First-principles data

formula, space group, case, method, remark, result
(21-31) ordered Cs0.5Rb0.5CdBr3 surface, "R32, no. 155", -, r2SCAN+rVV10, perhaps lowered by a distortion, γ_surf 0.3 J/m²
ordered Hf0.5Zr0.5Cl4, "I-4m2, no. 119", -, r2SCAN+rVV10, -, maximum M_2 (longitudinal acoustic mode) 16.16 10⁻¹⁵ s³/kg; highest value of the Brillouin figure n⁷p²/(ρv) 298 10⁻⁹ m² s/kg; mean refractive index change per unit pressure 14.33 10⁻³ per GPa; highest photoelastic stress coefficient 11.33 per TPa
AlGe8P, "Imm2, no. 44", -, B3LYP, -, calculated direct gap E_g^dir 0.84 eV; calculated band gap with SOC 0.76 eV; D_calc 4.51 g/cm3; energy above the convex hull of competing phases 76 meV per atom
Re3H, "R-3c, no. 167", -, "r2SCAN, with independent particles", -, film extinction coefficient at 365 nm 3.51; Re(ñ) of the film at 365 nm 4.44
delafossite CuRhO2, R-3m, "temperature: 300, mass of: O, mass: 40.0", "Boltzmann equation in the hybrid HSE06, with O's mass set to 40", -, "HSE06 Boltzmann-transport mean phonon thermal conductivity at 300 K with mass substitution on one element 72.67 W m-1 K-1; maximum directional κ_lat at T = 300 K from the phonon BTE with HSE06 force constants and an artificial mass for one element 77.15 W m-1 K-1; smallest eigenvalue of κ_lat (HSE06, phonon BTE, T = 300 K, one element's mass altered) 63.69 W m-1 K-1; ratio of maximum to minimum directional lattice thermal conductivity at 300 K from the Boltzmann transport equation with HSE06 and a modified atomic mass for one element 1.21; average isotopically pure lattice thermal conductivity at 300 K (BTE, HSE06, atomic mass of one element changed) 74.22 W m-1 K-1; HSE06-BTE average phonon linewidth normalized by frequency at 300 K with mass substitution on one element 0.40 %"
Ga4GeSi2As6Se3, "C2, no. 5", -, r2SCAN, -, calculated band gap E_g 0.7 eV
orthorhombic ReO2, -, -, r2SCAN, -, magnetization M 0.0 μB/atom
BaCr2Si2O7, "Pnma, no. 62", -, r2SCAN+U, -, volume 14 Å³ per atom